At the SevenNet-l3i5+D3(BJ) (machine-learned potential) level, Ba1 Bi1 Lu1 O6 Sr1 (space group F-43m) (remark: doubtful: the cell and its end members may not have kept one structure) shows a mixing enthalpy with respect to Fm-3m Ba2LuBiO6 and Fm-3m Sr2LuBiO6 of 2.750 meV atom⁻¹.